crystal  symmetry  system  method  remark  result
ordered W₀.₅Mo₀.₅B₂  No. 160  neutral v_Mo center, supercell size: 24 atoms  DFT-PBE  -  density of states within about 0.4 eV of the Fermi level 0.268 states/eV per atom
In₂Ga₄AsSb₅  No. 6  Pb_In center (next to 4 Sb), site fraction 1/4  DFT-r2SCAN  -  density of states within about 0.4 eV of the Fermi level 0.127 states/eV per atom
NbWTe₄  No. 187  Sb_Nb center, site fraction 1/4  DFT (LDA)  -  density of states within about 0.4 eV of the Fermi level 0.331 states/eV per atom
YRu₃AlSi  No. 187  -  DFT-PBEsol  -  density of states within about 0.4 eV of the Fermi level 0.927 states/eV per atom
ordered Sn₁.₅Ge₀.₅C  No. 156  B_C center (site 1 of 4), 8.33% B substitution  rev-vdW-DF2  -  density of states within about 0.4 eV of the Fermi level 0.142 states/eV per atom
TiOsP  No. 189  Nb_Ti center, 16.7% Nb substitution  LAK  -  density of states within about 0.4 eV of the Fermi level 0.496 states/eV per atom
LiPd  P-6m2  neutral Pd vacancy, 36-atom cell  vdW-DF-C09  -  density of states within about 0.4 eV of the Fermi level 0.312 states/eV per atom
Sr₅Si₂Se  No. 123  La_Sr center (4-fold site), 10% La substitution  WC  -  density of states within about 0.4 eV of the Fermi level 0.498 states/eV per atom
MnFeTi₂O₆  No. 146  neutral v_Ti center (site 2 of 2), supercell size: 40 atoms  DFT-PBEsol  not the ground state  density of states within about 0.4 eV of the Fermi level 0.480 states/eV per atom; spin polarisation near the Fermi level -18.02 %; net spin moment of the cell 34.76 μB; largest spin moment on one atom 3.481 μB
HfTaSi  Fmmm  -  revPBE  -  density of states within about 0.4 eV of the Fermi level 0.530 states/eV per atom
Ta₅NbN₆  No. 189  -  rev-vdW-DF2  -  density of states within about 0.4 eV of the Fermi level 0.113 states/eV per atom
BaPtSb  P-6m2  -  LAK  doubtful  density of states within about 0.4 eV of the Fermi level 0.517 states/eV per atom
ordered Hf₀.₂Ti₀.₈N  No. 166  neutral v_N center (site 1 of 3), supercell size: 40 atoms  DFT-PBE  -  density of states within about 0.4 eV of the Fermi level 0.407 states/eV per atom
cubic Laves phase Au₂Na  -  Pb_Na center, site fraction 1/8  DFT-PBE  -  density of states within about 0.4 eV of the Fermi level 0.315 states/eV per atom
SnCuO2  P4mm  -  DFT-r2SCAN  doubtful  density of states within about 0.4 eV of the Fermi level 0.371 states/eV per atom
Rh₃Al  No. 194  neutral Al_Rh center, supercell size: 24 atoms  DFT-PBEsol  -  density of states within about 0.4 eV of the Fermi level 0.959 states/eV per atom
Pd4ZrSi  P-6  -  r2SCAN+rVV10  -  density of states within about 0.4 eV of the Fermi level 0.381 states/eV per atom
ordered Zr₀.₂₅Ti₀.₇₅Si₂  No. 38  -  vdW-DF-C09  -  density of states within about 0.4 eV of the Fermi level 0.291 states/eV per atom
Ti₅Nb₂N₇  No. 12  -  DFT-r2SCAN  -  density of states within about 0.4 eV of the Fermi level 0.426 states/eV per atom
rock-salt ZrN  No. 225  -  AM05  -  density of states within about 0.4 eV of the Fermi level 0.315 states/eV per atom
TaSeTe  No. 187  -  DFT-r2SCAN  doubtful  density of states within about 0.4 eV of the Fermi level 0.720 states/eV per atom
Li₂Si  No. 166  -  DFT-PBE  -  density of states within about 0.4 eV of the Fermi level 0.195 states/eV per atom
NbV₃O₈  No. 25  N_O center (site 1 of 6), 12.5% N substitution  DFT-r2SCAN  -  density of states within about 0.4 eV of the Fermi level 0.281 states/eV per atom; spin polarisation near the Fermi level 36.88 %; net spin moment of the cell 1.577 μB; largest spin moment on one atom 0.892 μB
SrCuSb  No. 194  -  LAK  doubtful  density of states within about 0.4 eV of the Fermi level 0.084 states/eV per atom
InGaSbAs  No. 160  Cd_In center, site fraction 1/7  DFT-PBEsol  doubtful  density of states within about 0.4 eV of the Fermi level 0.158 states/eV per atom
Ga₄N₃P  No. 156  Cd_Ga center (site 2 of 4), site fraction 1/16  DFT-r2SCAN  -  density of states within about 0.4 eV of the Fermi level 0.049 states/eV per atom
Ge2Ga2Te5  P-3m1  -  DFT-r2SCAN  -  density of states within about 0.4 eV of the Fermi level 0.394 states/eV per atom
NbWS2Se2  P-6m2  -  PBE+D3(BJ)  doubtful  density of states within about 0.4 eV of the Fermi level 0.417 states/eV per atom
CuHf₂  No. 12  -  DFT-PBEsol  -  density of states within about 0.4 eV of the Fermi level 0.903 states/eV per atom
Cu  Fm-3m  -  DFT-PBE  -  density of states within about 0.4 eV of the Fermi level 0.294 states/eV per atom
B1 YSb  -  neutral Liᵢ center, supercell size: 32 atoms  DFT-PBEsol  -  density of states within about 0.4 eV of the Fermi level 0.183 states/eV per atom
Mo3Ir  Pm-3n  Au substituting for Ir, 1 in 8  rSCAN  -  density of states within about 0.4 eV of the Fermi level 1.025 states/eV per atom